Computed values

Crystal; Space group; System; Method; Remark; Result
silicon (001) (clean, 2x1 reconstruction); -; "band of the As-H stretch of AsH2 bonded to Si (the lower in wavenumber of 2 such; one mode per cell) at the reacting site after the step AsH3(g) → AsH2* + H* (at neighbouring atoms of two dimers in one row (bare Si and bare Ge)), 2.4 nm² supercell"; rev-vdW-DF2; the product may have lower forms; band position (harmonic approximation) 2018 cm^-1
α-cristobalite SiO2(101) with 4.9 single silanols per nm²; -; "band of the O-H stretch of weakly hydrogen-bonded OH bonded to Si (the lower in wavenumber of 2 such; one mode per cell) at the reacting site after the step O-H* + HfBr4 → O-HfBr3* + HBr, 1.6 nm² cell"; DFT (PBEsol); "such values missed their lab check in r2SCAN+rVV10; the product may have lower forms"; band position (harmonic approximation) 3428 cm^-1
β-Si3N4(0001) with 6.0 NH2/nm² and 6.0 NH/nm²; -; band of the bend of NH bonded to two Si (2 modes per cell) at the reacting site after the step N-H* + SiH3(NiPr2) → N-SiH3* + HNiPr2, 1.5 nm² supercell; rev-vdW-DF2; "such values missed their lab check in r2SCAN+rVV10; the product may have lower forms"; ω_harm (intensity-weighted mean) 1167 cm^-1
Ge(110) surface with all other sites capped by H; -; band of the scissor of SiH2 bonded to Ge and Si (one mode per cell) at the reacting site after the step Si2H6(g) → Si2H5* + H* (at two bonded surface atoms (bare Ge and bare Ge)), 1.4 nm² supercell; rev-vdW-DF2; the product may have lower forms; band position (harmonic approximation) 877 cm^-1
monoclinic HfO2; P21/c; In on Hf's site next to N on O's site, charge +1, at a 3-fold site of O, C1 symmetry, local vibrational mode: the only one, mainly a stretch of O-N; HSE06 at r2SCAN's lattice; its lab check passed, but had no case like this; harmonic wavenumber ν̃ 1043 cm^-1
ordered Hf0.5Zr0.5O2; Pc; substitutional N on the O site paired with substitutional Sr on the Hf site, polar orthorhombic phase, Hf and Zr in alternate (001) planes, charge 0, at a 3-fold site of O, C1 symmetry, local vibrational mode: the only one, mainly a stretch of O-N; r2SCAN meta-GGA; its lab check passed, but had no case like this; "harmonic wavenumber ν̃ 1012 cm^-1; harmonic LVM frequency (defect nitrogen as ¹⁵N instead of ¹⁴N) 994 cm^-1; harmonic frequency ω with an O atom 1.39 Å away from the defect's N labeled as ¹⁸O instead of ¹⁶O 986 cm^-1"
2H-WSe2; P63/mmc; substitutional P on the Se site paired with a H interstitial, 2H polytype, at the measured lattice, charge 0, C3v symmetry, local vibrational mode: the 3rd highest of 4; HSE06 hybrid DFT; -; harmonic wavenumber ν̃ 416 cm^-1
wurtzite GaN; -; H interstitial paired with interstitial N, charge 0, C1 symmetry, local vibrational mode: the 4th highest of 8, mainly a stretch of N-N; r2SCAN meta-GGA; -; "harmonic wavenumber ν̃ 1086 cm^-1; harmonic LVM frequency (defect nitrogen as ¹⁵N instead of ¹⁴N) 1068 cm^-1; ν̃_harm (¹⁴N → ¹⁵N at an N 1.02 Å from the defect H) 1068 cm^-1"
hydroxylated α-Al2O3(0001) surface with 15.3 bridging OH groups per nm²; -; "gain peak (mostly the O-H stretch of weakly hydrogen-bonded OH bonded to two Al; the lower in wavenumber of 2 such) in the infrared difference spectrum (after less before, reacting groups only, field normal to the surface, 20 cm-1 line width) of the step O-H* + SiMe3(NMe2) → O-SiMe3* + HNMe2, 1.4 nm² supercell"; r2SCAN+rVV10; "such values missed their lab check in r2SCAN+rVV10; the product may have lower forms"; band position (harmonic approximation) 3850 cm^-1
4H-SiC; P63mc; interstitial C, 4H polytype, charge +2, Cs symmetry, local vibrational mode: the highest of 2, mainly a stretch of C-C; RPBE at r2SCAN's lattice; -; harmonic wavenumber ν̃ 1698 cm^-1
periclase (MgO); -; Mg vacancy paired with a H interstitial, charge -1, C4v symmetry, local vibrational mode: the 2nd highest of 2, a bend or wag of H across its bond to O, 2-fold degenerate; HSE06 at r2SCAN's lattice; -; harmonic wavenumber ν̃ 857 cm^-1
β-Ga2O3; C2/m; S on O's site next to interstitial H, charge +1, at a 3-fold site of O, C1 symmetry, local vibrational mode: the 2nd highest of 2, a bend or wag of H across its bond to O; PBEsol at r2SCAN's lattice; the structure may be metastable in r2SCAN; harmonic wavenumber ν̃ 973 cm^-1
B3 AlAs; -; substitutional O on the As site paired with substitutional Si on the Al site, charge +1, C3v symmetry, local vibrational mode: the 4th highest of 5, in a phonon gap; r2SCAN meta-GGA; its lab check passed, but had no case like this; "harmonic wavenumber ν̃ 251 cm^-1; harmonic frequency with the defect's ²⁸Si replaced by ³⁰Si 246 cm^-1"
wurtzite AlN; P63mc; H interstitial paired with interstitial N, charge -2, Cs symmetry, local vibrational mode: the highest of 4; r2SCAN meta-GGA; -; "harmonic wavenumber ν̃ 1812 cm^-1; harmonic mode frequency ω (72-site supercell, Brillouin zone sampled at one point) 1811 cm^-1; wavenumber ν̃ in the harmonic approximation for ²H on the defect's H site 1297 cm^-1"